With transition-state theory on PBEsol with r2SCAN+rVV10's prefactor, we obtain for a single Ir adatom at a close-packed step of Cu(100) (remark: the same calculation in r2SCAN+rVV10 missed its lab check on barriers; the adatom is metastable, as it's lower once it enters or rearranges the surface) a hopping rate per path along the step edge, at its foot, at 25 °C of 220 s⁻¹, a hopping rate per path along the step edge, at its foot, at 100 °C of 23000 s⁻¹, a hopping rate per path along the step edge, at its foot, at 250 °C of 4.9e+06 s⁻¹ and a hopping rate per path along the step edge, at its foot, at 400 °C of 9.4e+07 s⁻¹. With transition-state theory on RPBE with PBEsol's prefactor, we obtain for Ir/Ir(111), single adatom at a B-type step with alternating Ir and Mn edge atoms (remark: the same calculation in r2SCAN+rVV10 missed its lab check on barriers; the adatom is metastable, as it's lower once it enters or rearranges the surface; the added element's arrangement is assumed; the prefactor is assumed, and may be tenfold off) a hopping rate per path along the step edge, at its foot, at 25 °C of 2.1 s⁻¹, a hopping rate per path along the step edge, at its foot, at 100 °C of 570 s⁻¹, a hopping rate per path along the step edge, at its foot, at 250 °C of 330000 s⁻¹ and a hopping rate per path along the step edge, at its foot, at 400 °C of 1.1e+07 s⁻¹.